First-principles data

Q: What does r2SCAN+rVV10 give for the reaction Ga (adatom) + Al (top layer) → Ga (top layer) + Al (adatom) (an adatom's exchange into the top layer) on clean AlN(11-20) surface (1.07 nm² cell)?
A: The ΔE_ZPE of activation is -0.03 eV and the ZPE correction to the reaction energy is -0.01 eV.

Task: estimate the r2SCAN+rVV10 result for the reaction H2O(g) + CH3* → OH* + CH4(g) (exchange with a surface group; the molecule's H atom bonds to the surface group's C atom, and the rest of the molecule stays on the surface) at a surface Ga atom on otherwise clean GaN(11-20) (a neighbouring N bears H, 1.14 nm² cell) (remark: the saddle covers only part of the step).
Answer: zero-point energy correction to the activation barrier from the adsorbed state -0.13 eV and zero-point correction to ETS − E(separated reactants) -0.02 eV